{"formula": "technetium antimonide TcSb2", "sg": "Pnnm", "xc": "DFT-r2SCAN", "average volume per atom [Å³ per atom]": 22}